Calculated properties

## rhombohedral Ag₄As₂Cd (space group #166), lattice fixed to that of MgAg₄As₂
HSE results
calculated band-gap energy: 0.0 eV

## GdRhGa (space group P-62m)
PBEsol+DMFT results
remark: 4f levels left out
calculated band-gap energy: 0.0 eV